Simulation summary

GaAl₃As₄ (Cm)
functional: LDA
enthalpy of formation: -0.42 eV/atom

CaGeSi (R3m)
functional: PBE
softest optical mode frequency at q = 0 (negative if unstable): 143.6 1/cm

wurtzite indium monoarsenide(101̄0) surface, 3.7 Å thick film
functional: PBEsol
EA: 3.71 eV
measured: InAs (zincblende, F-43m): electron affinity = 4.9 eV (298 K)

hafnium zirconate(010) surface (Pc), 15.1 Å thick film
functional: LDA
remark: doubtful: it includes the strain energy of another functional's geometry
γ_surf: 2.20 J m-2

Hf₃ZrS₈ (P3̄m1), freestanding sheet, 1-layer slab
functional: revPBE
remark: doubtful: it includes the strain energy of another functional's geometry
enthalpy of formation: -1.54 eV/atom

niobium(IV) selenide, V_Se (q = 0) defect in a sheet, 36-atom supercell at +2.4% equibiaxial in-plane strain, niobium-rich environment
functional: PBEsol
formation energy: 0.35 eV

C54 TiGe2 (Fddd), (010) surface, 10.8 Å film
functional: r²SCAN
remark: doubtful: it includes the strain energy of another functional's geometry
γ_surf: 1.33 J m-2

GaAlInP2As (Cm)
functional: MACE-MPA-0 (machine-learned potential)
polycrystalline longitudinal sound velocity: 5.380 km s⁻¹
shear sound speed (polycrystalline): 2.882 km s⁻¹
Debye temperature from elastic constants: 334.5 K

2H-silver indium oxide, Sn_In defect, 1 out of 8
functional: PET-MAD-S 1.6 (machine-learned potential)
substitutional energy: 0.12 eV

SiGe (Imm2), (100) surface, 5.9 Å film, hydrogen-capped
functional: PBE
E_vac − E_VBM: 4.71 eV

In2SiGeO7 (Cm)
functional: PBEsol+D3(BJ)
CBM effective mass: 0.31 m0

cobalt metal (Fm3̄m), Nb_Co defect, 1 out of 27
functional: PBE
lattice parameter a: 3.548 Å
⟨d_NN⟩ (dopant site, 12-fold coordination): 2.565 Å
relative change in mean atomic volume: 2.293 %

In2AlN3 (Cmc21), (100) surface, 15.4 Å film
functional: PBE
mean nearest-neighbour (NN) spacing: 1.986 Å
distance between the top and bottom atomic planes of the slab: 13.49 Å
shortest interatomic distance: 1.891 Å

SiH (P3̄m1), Sb_Si defect, 1 out of 18
functional: LDA
remark: doubtful: it relaxed to a cell whose proportions differ from the given one's by over 8%
theoretical largest spacing between adjacent energy levels near the Fermi level: 1.450 eV
theoretical E_LUMO − E_HOMO: 0.000 eV

θ-tantalum(III) nitride(112̄0) surface, 5.9 Å thick film
functional: LDA
remark: doubtful: it includes the strain energy of another functional's geometry
γ_surf: 3.81 J m-2

Y2Sc2InN5 (I4mm)
functional: PBE
remark: doubtful: it includes the strain energy of another functional's geometry
enthalpy of formation: -1.53 eV/atom

Hf2SnGeO8 (Pm)
functional: MACE-MPA-0+D3(BJ) (machine-learned potential)
enthalpy of formation: -2.71 eV/atom

clinocervantite (antimony dioxide), (001) slab, 11.7 Å thick film
functional: r²SCAN
WF: 6.62 eV

marcasite-type osmium diantimonide(100) surface, 11.9 Å thick film
functional: SevenNet-0 (machine-learned potential)
γ_surf: 1.59 J m-2

Au2CuSn3 (P-3m1), (10-10) surface, 3.7 Å film
functional: PBEsol
γ_surf: 0.67 J m-2

HfZrGe₂O₈ (I4̄m2)
functional: PBEsol
CBM effective mass: 0.47 m0

Re₂N(101̄0) surface (P6₃/mmc), 7.4 Å thick film
functional: SevenNet-0 (machine-learned potential)
γ_surf: 1.47 J m-2

TaMoS₂Se₂ (P6̄m2)
functional: PBEsol
DOS within ~0.4 eV of E_F: 0.441 states/eV per atom

Al4P3As (Amm2), neutral Al-on-As antisite, 32-atom cell
functional: PBEsol
remark: doubtful: the moment doesn't fit the electron count, so bands are partly filled on this k-mesh
total spin magnetic moment of the cell: 1.331 Bohr magnetons
maximum spin magnetic moment on a single atom: 0.130 Bohr magnetons